Q: What does r2SCAN give for fluorine substituting for oxygen in amorphous indium gallium oxide with In:Ga = 1:2 (remark: a learned potential made the glass; not checked against measurements; a lower hop is often missed; one hop doesn't show how mobile it is; the sites that gave a value needn't be typical)?
A: The standard deviation over sites of the lowest single-hop barrier for F migration, charge +1 is 0.71 eV.

Q: What does HSE06 (relaxed in HSE06) give for H at an interstitial site in amorphous In-Ga-Zn oxide (In:Ga:Zn = 1:4:1 at. ratio) (remark: a learned potential made the glass; not checked against measurements; in r2SCAN it would probably ionise first at some sites; a larger cell would probably lower r2SCAN's barrier at some sites)?
A: The site-to-site standard deviation of the minimum single-hop barrier from metal-bound H to a hydroxyl, q = -1 is 0.38 eV.